DFT results

With MACE-MPA-0 (machine-learned potential), we obtain for CoAu2CuIn in P3m1 (remark: without LO-TO splitting) a highest Γ-point phonon frequency of 204 cm⁻¹.